First-principles data

Task: estimate the PET-OMat-S (machine-learned potential) result for monoclinic IrCo2Ni in P2_1/m.
Answer: bulk elastic modulus 202 GPa